cubic HfO2(111) with a hexagonal AlN(0001)B overlayer, fit 2 / r2SCAN+rVV10 / ideal work of separation: 3.13 J/m^2 / smallest cross-interface atomic separation: 1.90 Å / interface dipole (ID): 0.853 eV
cubic CdS(110) with a monoclinic Al2O3(100) overlayer, fit 2 / r2SCAN+rVV10 / ideal work of separation: 0.334 J/m^2 / smallest cross-interface atomic separation: 2.63 Å / interface dipole (ID): -0.247 eV
Fm-3m LuS(100) on Pa-3 FeS2(100) / r2SCAN+rVV10 / smallest cross-interface atomic separation: 2.55 Å / interface dipole (ID): -2.43 eV
trigonal HfSe2(0001) with a hexagonal Cd(0001) overlayer / r2SCAN+rVV10 (remark: this method failed a lab check: work of separation) / ideal work of separation: 0.510 J/m^2
NiSi2 on Ge(110) / r²SCAN / energy per unit interface area: 0.712 J/m^2
cubic KF(100) with an orthorhombic WP2(010) overlayer / r2SCAN+rVV10 (remark: this method failed a lab check: work of separation) / ideal work of separation: 0.218 J/m^2
vertical phosphorene/ZrS3 heterostructure of monolayers / HSE06 with r2SCAN's spin-orbit shift / calculated bandgap of the bottom layer: 2.01 eV / calculated bandgap of the top layer: 1.55 eV
monoclinic SrGa4O7(001) with a cubic Mo(110) overlayer / r2SCAN+rVV10 (remark: this method failed a lab check: work of separation) / ideal work of separation: 2.25 J/m^2